First-principles data

bare Mo(110) versus amorphous Si3N4 with 4.3 NH2 and 4.3 NH per nm², initial uptake of bis(acetylacetonato)dioxomolybdenum after the inhibitor acetic acid (100 Pa; a layer with a one-molecule gap in each cell wherever it stays), precursor at 10 Pa; transition-state theory on rev-vdW-DF2//r²SCAN+rVV10 (no better than guessing on published processes) (remark: this method missed its lab check on sticking probabilities; first steps on ideal surfaces, not a film's selectivity; one patch of a glass that a learned potential made; the slab has a lower form; this approach missed its lab check on selectivity; uptake on Si3N4 may be too low); log10 of the relative uptake rate on Mo(110) versus Si<sub>3</sub>N<sub>4</sub> at 150 °C 15.6